Computed values

* amorphous SiO2 with 4.1 OH per nm², reaction [CO2]H* + RuO4 → [CO2]ORuO2(OH)* at a full inhibitor layer of HCOOH (bound by HCOOH + OH* → CHO2* + H2O; 4.1 per nm²), 1.45 nm² cell: rev-vdW-DF2//r2SCAN+rVV10 (remark: not checked against measurements; an unconfirmed saddle; one patch of a glass that a learned potential made; the slab has a lower form) apparent activation energy relative to the separated reactants 0.26 eV, activation barrier from the adsorbed state 0.75 eV
* surface reaction CF2C(O)CHC(CF2)O_ads → CF2C(O)CHC(CF)O_ads + F_ads on single-crystal Cu(111): optB88-vdW//rev-vdW-DF2 (remark: not checked against measurements) ΔE_rxn (species adsorbed separately) 0.33 eV
* WSi2, [001]-oriented step edge on the (110) face, C11b structure, unreconstructed, one layer high, from the vicinal (210) surface with terraces 6.8 Å wide: PBEsol reduction in step energy per period due to relaxation 127 meV, number of missing neighbors within 3.13 Å per step period, in excess of those of the terraces 6, repeat distance along the step 7.82 Å, step height 2.27 Å
* Al(CH3)F2 adsorbed on Al-terminated RuAl(100): RPBE//rev-vdW-DF2 (remark: the same calculation in rev-vdW-DF2 missed its lab check) chemisorption or physisorption energy (negative if bound) -1.75 eV, E_form using solid Al and CH4, HF and H2 gases as references -3.63 eV
* B- and P-doped silica glass with B:P:Si = 3:2:14 (simulated as Si28B6P4O75), one CO molecule, diffusion-path bottleneck for a single cell, surrounding ring of 7 Si, 2 B and 9 O, nearest atom of the undisturbed glass 2.34 Å from the centre, closest gas–glass pair C–O at 2.61 Å, evaluated at the transition state: r2SCAN+rVV10 (remark: the glass is a bond-switching model) highest harmonic normal-mode frequency of the gas species with the glass network fixed 2150 cm⁻¹, harmonic vibrational frequency of the guest's 2nd highest mode with the glass atoms frozen 270 cm⁻¹, harmonic vibrational frequency of the guest's 3rd highest mode with the glass atoms frozen 210 cm⁻¹, 4th highest harmonic frequency from the guest-only partial Hessian 180 cm⁻¹, 5th highest harmonic frequency from the guest-only partial Hessian 140 cm⁻¹
* beta-Si3N4 (P63/m), hydrogen–hydrogen complex (H(i)–H(i)), charge 0, C3h symmetry, local vibrational mode: the only one, mainly a stretch of H-H: HSE06 at r2SCAN's lattice harmonic frequency ω 4473 cm⁻¹
* Pt2CdZn (P4/mmm), averaged over orientations, single crystal with fully diffuse surfaces: r2SCAN with spin–orbit coupling + a Boltzmann size-effect model (remark: not checked against measurements; its bulk resistivity comes from a calculation that missed its lab check) resistivity at 295 K for a film thickness of 5 nm 14.2 micro-ohm cm, resistivity at 295 K for a film thickness of 10 nm 9.52 micro-ohm cm, resistivity at 295 K for a film thickness of 20 nm 6.89 micro-ohm cm, resistivity at 295 K for a film thickness of 50 nm 5.12 micro-ohm cm
* (111) surface of silicon with one H atop every top-layer Si atom, etch step (*Si)3SiF + F(g) → (*Si)2SiF2 + *Si• (F• breaking the Si-Si back bond), simulation cell with a 1.15 nm² cross-section parallel to the surface: HSE06-D3(BJ)//r2SCAN+rVV10 (remark: not checked against measurements) reaction energy ΔEr from the isolated reactants to the product -3.29 eV